[hybrid DFT (HSE06)] monoclinic zirconia in P2₁/c, Sr_Zr–Nb_Zr pair, charge 0, spin 1/2, about C1 symmetry, nucleus: Sr with 7 O at 2.34 to 2.47 Å, part of the defect, 2.38 Å from the atom with the most spin (remark: this charge is never the stable one; the isotropic part lacks core polarization): principal ⁸⁷Sr hyperfine value (smallest in size) = -11.0 MHz, principal ⁸⁷Sr hyperfine value (middle in size) = -11.0 MHz, principal ⁸⁷Sr hyperfine value (largest in size) = -26.1 MHz